We ran RPBE on r²SCAN+rVV10 geometries on a single Pt adatom on freestanding graphene with one C vacancy, lattice expanded 2% in both in-plane directions (remark: the same calculation in r2SCAN+rVV10 missed its lab check) and found that its binding energy (at its deepest site, against the free atom, positive if bound) is 6.99 eV, its energy relative to the free atom (at the transition state for passing through) is -4.28 eV, its energy relative to an adatom on the pristine sheet (at its deepest site) is -5.81 eV and its energy relative to an adatom on the pristine sheet (at the transition state for passing through) is -3.10 eV.
When the Ti_Mo–Ti_Mo defect pair in cubic molybdenum (Mo) [Im-3m, cubic] (supercell size: 108 sites) is calculated with PBEsol on rescaled r²SCAN geometries (remark: the same calculation in r2SCAN missed its lab check on indium's pairs in Cu and Ag), the binding energy (of the most stable configuration found, positive if they attract) is -0.021 eV.